Simulation summary

ZrTiRh4Zn2 (P4/mmm) by r²SCAN => mean Bader basin volume (Zr) 12.0 Å³, mean Bader basin volume (Ti) 9.1 Å³, mean Bader basin volume (Rh) 18.0 Å³, mean Bader basin volume (Zn) 11.6 Å³
Ni3Zn2Ge (P-3m1) by r²SCAN => mean Bader basin volume (Ni) 11.7 Å³, mean Bader basin volume (Zn) 10.9 Å³, mean Bader basin volume (Ge) 13.6 Å³
Ba3Si2N2 (P21/m) by r2SCAN+rVV10 => mean Bader basin volume (Ba) 28.1 Å³, mean Bader basin volume (Si) 27.1 Å³, mean Bader basin volume (N) 18.6 Å³
RbLaPuCl6 (P-31c) by r2SCAN+U => mean Bader basin volume (Rb) 30.0 Å³, mean Bader basin volume (La) 21.4 Å³, mean Bader basin volume (Pu) 24.2 Å³, mean Bader basin volume (Cl) 38.0 Å³
NaSmGeO4 (Pnma) by r²SCAN => mean Bader basin volume (Na) 8.5 Å³, mean Bader basin volume (Sm) 16.2 Å³, mean Bader basin volume (Ge) 8.1 Å³, mean Bader basin volume (O) 17.2 Å³
SrCo2P2N (I4/mmm) by r²SCAN => mean Bader basin volume (Sr) 15.8 Å³, mean Bader basin volume (Co) 11.9 Å³, mean Bader basin volume (P) 13.5 Å³, mean Bader basin volume (N) 13.5 Å³
RbLuS2 (R-3m) by r2SCAN+rVV10 => mean Bader basin volume (Rb) 26.4 Å³, mean Bader basin volume (Lu) 13.9 Å³, mean Bader basin volume (S) 31.2 Å³
Y3ScIn (Cmcm) by r²SCAN => mean Bader basin volume (Y) 24.3 Å³, mean Bader basin volume (Sc) 24.8 Å³, mean Bader basin volume (In) 43.0 Å³